Simulation summary

RPBE//rev-vdW-DF2 gives the reaction MoCl4* + Al* → MoCl3* + AlCl* on the Mo(321) surface (remark: the barrier may be too low, as DFT didn't follow the whole path; a reactant or product has no intact minimum) an activation barrier from the separately adsorbed reactants of 0.56 eV.

optB88-vdW//rev-vdW-DF2 gives the reaction Rh(MeCp)(chd)* + O* → Rh(cyclo[CH2CHCHCHCHCH])(MeCp)* + OH* on Rh(211) (chd: 1,3-cyclohexadiene) (remark: the same calculation in rev-vdW-DF2 missed its lab check) an activation barrier from the separately adsorbed reactants of 1.09 eV.

optB88-vdW//rev-vdW-DF2 gives the reaction CH3C(C)C(CH2)CH2* + O* → CH3C(C)C(CH)CH2* + OH* on the Ru(10-15) surface (remark: the same calculation in rev-vdW-DF2 missed its lab check; a much lower path may exist) an activation barrier from the separately adsorbed reactants of 2.04 eV.

RPBE//rev-vdW-DF2 predicts that the reaction MoO(OH)Br2* + H* → MoOBr2* + H2O* on Si-terminated hexagonal MoSi2(10-11) (remark: only an estimate, as no saddle converged) has an activation barrier from the separately adsorbed reactants of 1.21 eV.

r²SCAN+rVV10//rev-vdW-DF2 predicts that the reaction CCCH2O* + O* → CCCHO* + OH* on Cu(111) (remark: the same calculation in rev-vdW-DF2 missed its lab check) has an activation barrier from the separately adsorbed reactants of 0.92 eV.

RPBE//rev-vdW-DF2 predicts that the reaction SiH4* + Cl* → SiH3* + HCl* on Si-terminated tetragonal WSi2(112) has an activation barrier from the separately adsorbed reactants of 1.68 eV.

optB88-vdW//rev-vdW-DF2 predicts that the Langmuir–Hinshelwood step NH* + O* → OH* + N* on Si-terminated NiSi2(111) (remark: the same calculation in rev-vdW-DF2 missed its lab check; a lower minimum lies just before the saddle; the top lies below the separated reactants or products) has an activation barrier from the separately adsorbed reactants of -0.06 eV.

RPBE//rev-vdW-DF2 predicts that the Langmuir–Hinshelwood step Al(CH3)3Cl* + WCl5* → Al(CH3)2Cl* + W(CH3)Cl5* on W(110) (remark: a bond is so stretched that an adsorbate may be little more than its pieces; the path may not begin at the reactant's pose; only an estimate, as no saddle converged; the top lies below the separated reactants or products) has an activation barrier from the separately adsorbed reactants of 1.95 eV.

RPBE//rev-vdW-DF2 predicts that the reaction Ir(C2H4)2(Cp)* + O* → Ir(C2H4)2* + cyclo[CH(O)CHCHCHCH]* on Ir(111) (remark: only an estimate, as no saddle converged) has an activation barrier from the separately adsorbed reactants of 1.07 eV.

RPBE//rev-vdW-DF2 predicts that the reaction Co(CH2CHCH2)* + O* → Co* + CH2CHCH2O* on Co(0001) (remark: the saddle is only one stage's, and another may be higher; DFT didn't follow the whole path) has an activation barrier from the separately adsorbed reactants of 1.68 eV.

rev-vdW-DF2 predicts that CoH* + H* → Co* + H2* on an Si-terminated CoSi2(111) slab (remark: this method missed its lab check; probably too high; only an estimate, as no saddle converged) has an activation barrier from the separately adsorbed reactants of 0.53 eV.

RPBE//rev-vdW-DF2 gives the reaction TiH(N(CH3)2)2Cl* + H* → Ti(N(CH3)2)2Cl* + H2* on Al-terminated Al3Ti(110) (remark: the saddle is only one stage's, and another may be higher; DFT didn't follow the whole path) an activation barrier from the separately adsorbed reactants of 0.76 eV.

RPBE//rev-vdW-DF2 gives the reaction Ta(CH3O)2* + H* → Ta(CH3O)* + CH3OH* on Al-terminated Al3Ta(110) (remark: the saddle is only one stage's, and another may be higher; DFT didn't follow the whole path) an activation barrier from the separately adsorbed reactants of 1.23 eV.

RPBE//rev-vdW-DF2 predicts that the surface step NH3* + F* → NH2* + HF* on the Al/Ni-terminated (110) face of NiAl has an activation barrier from the separately adsorbed reactants of 1.49 eV.

RPBE//rev-vdW-DF2 predicts that the surface reaction NH3_ads + Cl_ads → NH2_ads + HCl_ads on Si-terminated NbSi2(10-12) has an activation barrier from the separately adsorbed reactants of 1.27 eV.